With a collision-limit estimate on r²SCAN-D4//PBE0-D3(BJ), we obtain for the gas-phase reaction GaCl2(OH) → GaCl(OH) + Cl (remark: not checked against measurements) an upper limit of log10 k∞ (k∞ in s⁻¹) at 200 °C of -27.6, an upper limit of log10 k∞ (k∞ in s⁻¹) at 300 °C of -19.8 and an upper limit of log10 k∞ (k∞ in s⁻¹) at 400 °C of -14.4.
Calculations on the gas-phase reaction GaH3(NHMe2) → GaH3 + HNMe2 with a collision-limit estimate on PBE0-D3(BJ) (remark: not checked against measurements) yield an upper limit of log10 k∞ (k∞ in s⁻¹) at 200 °C of 5.9, an upper limit of log10 k∞ (k∞ in s⁻¹) at 300 °C of 7.9 and an upper limit of log10 k∞ (k∞ in s⁻¹) at 400 °C of 9.2.
Calculations on the gas-phase reaction Nb(O)H3 → Nb(O)H2 + H with a collision-limit estimate on PBE0-D3(BJ) (remark: not checked against measurements) yield an upper limit of log10 k∞ (k∞ in s⁻¹) at 200 °C of -13.3, an upper limit of log10 k∞ (k∞ in s⁻¹) at 300 °C of -8.0 and an upper limit of log10 k∞ (k∞ in s⁻¹) at 400 °C of -4.2.
Calculations on the gas-phase reaction CuCl(PH3) → CuCl + PH3 with a collision-limit estimate on r²SCAN-D4//PBE0-D3(BJ) (remark: not checked against measurements) yield an upper limit of log10 k∞ (k∞ in s⁻¹) at 200 °C of -4.7, an upper limit of log10 k∞ (k∞ in s⁻¹) at 300 °C of -0.9 and an upper limit of log10 k∞ (k∞ in s⁻¹) at 400 °C of 1.8.